Task: estimate the DFT-LDA result for a sheet of ZrSSe in Pmn21 (3 layers) (remark: doubtful).
Answer: electron affinity 5.46 eV

Task: estimate the HSE06@PBE result for the (110) surface of zinc telluride (17.1 Å film).
Answer: electron affinity 3.26 eV
Experiment gives ZnTe (F-43m) an electron affinity of 3.5 eV (300 K).